r²SCAN predicts that the (010) orthorhombic Nb$_{6}$AgTe surface (space group Cmcm, No. 63) has a r²SCAN adsorption energy E$_{ads}$ of molecularly adsorbed H$_{2}$O of -0.37 eV.
r²SCAN predicts that the (0001) rhombohedral Zr$_{3}$C$_{2}$Sb$_{2}$ surface (space group R$\bar{3}$m, No. 166) has a r²SCAN adsorption energy E$_{ads}$ of molecularly adsorbed H$_{2}$O of -0.11 eV.
r²SCAN predicts that the (151) orthorhombic Pt$_{3}$Si surface (space group Cmcm, No. 63) has a r²SCAN adsorption energy E$_{ads}$ of molecularly adsorbed H$_{2}$O of -0.44 eV.
r²SCAN gives the (001) monoclinic Nb$_{3}$Co$_{2}$Au$_{3}$ surface (space group P2/m, No. 10) a r²SCAN adsorption energy E$_{ads}$ of molecularly adsorbed H$_{2}$O of -0.23 eV.
r²SCAN predicts that the (001) surface of Hf6C2N5 (space group C2/m) has a r²SCAN adsorption energy E$_{ads}$ of molecularly adsorbed H$_{2}$O of -0.33 eV.
r²SCAN gives the (001) tetragonal Ta$_{2}$OsHg surface (space group P4/nmm, No. 129) a r²SCAN adsorption energy E$_{ads}$ of molecularly adsorbed H$_{2}$O of -0.22 eV.
r²SCAN predicts that the (0001) surface of Zr3In2N2 (space group R-3m) has a r²SCAN adsorption energy E$_{ads}$ of molecularly adsorbed H$_{2}$O of -0.29 eV.
r²SCAN gives the (100) surface of FeCo5Ge2 (space group P4/mmm) a r²SCAN adsorption energy E$_{ads}$ of molecularly adsorbed H$_{2}$O of -0.47 eV.